{"formula": "Pb2SBr2", "sg": "Cmcm", "case": "2D slab, 1 monolayer", "xc": "r2SCAN+rVV10", "EA [eV]": 3.27}